First-principles data

exchange reaction ZrF4(g) + GeH4(g) → ZrHF3(g) + GeH3F(g) | PW6B95-D3(BJ)//ωB97X-D3(BJ) (remark: not checked against measurements) | reaction enthalpy at 298 K: 165.2 kJ/mol